First-principles data

Formula, Theory, Result
Rh(111)/MgGa₂O₄(001) interface, r²SCAN+rVV10, interfacial distance 2.25 Å
tetragonal Ca₄Bi₂O(001) with a SiO₂(001) (I4̄2d) overlayer, r²SCAN+rVV10 with HSE06 band edges, VBO (SiO₂ relative to Ca₄Bi₂O) -5.69 eV; CBO (SiO₂ relative to Ca₄Bi₂O) 1.21 eV